The (01-12) surface of Rh3SbS6 (space group R3, #146) was studied in DFT (r2SCAN), where its surface energy equals 0.5 J/m².